Simulation summary

| formula | system | method | remark | result |
|---|---|---|---|---|
| aqueous-phase scission of the Si-N linkage of the cluster Si(NH₂)₂F-N(SiH₃)₂ (model for Si3N4) by HO₂⁻, keeping the anion's O-O bond unbroken | 3 further explicit waters, etchant at 1 mol/L, associative path | ωB97M-V/SMD//B3LYP-D4 | this method missed its lab check | relative free energy ΔG of the adduct INT3 at 25 °C with the separated reactants as reference -35.4 kJ mol⁻¹; free energy of the H-transfer transition state TS4 relative to the isolated reactants at 25 °C -13.7 kJ mol⁻¹; ΔG(INT4) vs. separated reactants (adduct, 25 °C) -14.1 kJ mol⁻¹; free energy of TS5 with respect to the isolated reactants, Si-N rupture plus H transfer, 25 °C 40.9 kJ mol⁻¹; free energy of the product complex with respect to the isolated reactants at 25 °C -30.0 kJ mol⁻¹ |
| cleavage of the Sn–O bond by aqueous HF₂⁻ in the Sn(OH)₃-OSn(OH)₃ cluster model of SnO₂ | no further explicit waters, etchant at 1 mol/L, a path on which the metal first binds the new group | PBE0-D3(BJ)/SMD//B3LYP-D4 | this method missed its lab check; includes the metal's uptake of water; the metal may hold too few waters; with so few waters the separated reactants lie too high, so the etchant seems too reactive; forms with a further bridge, which can be much lower, were left out | free energy of intermediate 3 with respect to the isolated reactants at 25 °C (bond not yet cleaved, metal bearing a new group other than water) -79.1 kJ mol⁻¹; fourth transition-state free energy with respect to infinitely separated reactants (tin–oxygen bond cleavage, 25 °C) -42.2 kJ mol⁻¹ |